DFT results

tetragonal CaPd₅Sn [P4/mmm] by r2SCAN meta-GGA → n(Pd 4d) per atom summed over filled states 9.5, normalized first moment of the occupied Pd 4d projected density of states about EF -2.42 eV, n(Sn 5s) per atom summed over filled states 1.3, normalized first moment of the occupied Sn 5s projected density of states about EF -8.02 eV, n(Sn 5p) per atom summed over filled states 2.6, normalized first moment of the occupied Sn 5p projected density of states about EF -3.33 eV
monoclinic NaCuPaSe₄ [P2₁/m] by r2SCAN meta-GGA → n(Cu 3d) per atom summed over filled states 9.6, normalized first moment of the occupied Cu 3d projected density of states about EF -2.82 eV, n(Pa 6d) per atom summed over filled states 2.8, n(Pa 5f) per atom summed over filled states 1.7, normalized first moment of the occupied Pa 5f projected density of states about EF -1.85 eV, n(Se 4p) per atom summed over filled states 4.5
C9H6Br3F6N3O4S2 [P-1] by r2SCAN+rVV10 → n(F 2p) per atom summed over filled states 5.1, barycentre of the filled part of the F 2p band referenced to the valence band edge Ev -6.41 eV
triclinic C₁₂H₁₀ClF₃O₃ [P1̄] by r2SCAN+rVV10 → n(C 2p) per atom summed over filled states 2.6, barycentre of the filled part of the C 2p band referenced to the valence band edge Ev -5.22 eV, n(H 1s) per atom summed over filled states 0.7, barycentre of the filled part of the H 1s band referenced to the valence band edge Ev -5.33 eV, n(O 2p) per atom summed over filled states 4.3, barycentre of the filled part of the O 2p band referenced to the valence band edge Ev -4.32 eV